Computed values

PBEsol run on Mg(ClO4)2 in P21/c finished: fraction of the positive thermal expansion canceled by negative-Grüneisen modes at 300 K (PBEsol) = 0.0 %
PBEsol run on K2PdC2 in P-3m1 finished: fraction of the positive thermal expansion canceled by negative-Grüneisen modes at 300 K (PBEsol) = 1 %
PBEsol run on KOH·2H2O in #99 finished: fraction of the positive thermal expansion canceled by negative-Grüneisen modes at 300 K (PBEsol) = 4 %